crystal	symmetry	system	method	result
Bi2(SeO4)(TeO3)2	C2/c	-	r2SCAN+rVV10	rigidity modulus 23 GPa; Young's modulus E 59 GPa
SrLi₂SiS₄	I4̄2m	(1 0 1) facet	DFT (r2SCAN)	surface energy γ 0.61 J m⁻²